[r2SCAN+rVV10] YSc2Te4 (space group Cmcm, orthorhombic): plasma frequency = 1.91 eV, square root of the mean-square Fermi velocity = 2.64 ×10⁵ m/s, electrical resistivity times electron MFP = 44.0 ×10⁻¹⁶ Ω m², smallest principal plasma frequency = 1.24 eV, ωp,max = 2.69 eV, resistivity scaling figure of merit ρλ for the best axis = 24.5 ×10⁻¹⁶ Ω m²
[r²SCAN] BaPt3Ge2 (space group C2/m, monoclinic): plasma frequency = 3.39 eV, square root of the mean-square Fermi velocity = 4.50 ×10⁵ m/s, electrical resistivity times electron MFP = 21.6 ×10⁻¹⁶ Ω m², smallest principal plasma frequency = 1.93 eV, ωp,max = 4.22 eV, resistivity scaling figure of merit ρλ for the best axis = 14.7 ×10⁻¹⁶ Ω m²
[r²SCAN] Ca5Ge3 (space group I4/mcm, tetragonal): plasma frequency = 0.78 eV, square root of the mean-square Fermi velocity = 1.90 ×10⁵ m/s, electrical resistivity times electron MFP = 188 ×10⁻¹⁶ Ω m², smallest principal plasma frequency = 0.77 eV, ωp,max = 0.79 eV, resistivity scaling figure of merit ρλ for the best axis = 167 ×10⁻¹⁶ Ω m²
[r²SCAN] MgAu5Sb (space group P4/mmm): plasma frequency = 7.27 eV, square root of the mean-square Fermi velocity = 10.5 ×10⁵ m/s, electrical resistivity times electron MFP = 10.2 ×10⁻¹⁶ Ω m², smallest principal plasma frequency = 7.13 eV, ωp,max = 7.54 eV, resistivity scaling figure of merit ρλ for the best axis = 9.66 ×10⁻¹⁶ Ω m²